First-principles data

1. rhombohedral YOF [R-3m], Si on O's site: DD-RSH-CAM (remark: this charge state isn't settled) distance of the Si atom from the lattice site, charge +2 1.99 angstrom